Simulation summary

formula & case & theory & remark & segregation energy from a substitutional site in bulk Cu (negative if bound) [eV] \\
\hline
Mg at the fcc Cu Σ17(410)[001] symmetric tilt grain boundary & solute on the most highly compressed Cu site, 0.79 nm² of boundary per solute atom & r²SCAN & this method missed its lab check & 0.45 \\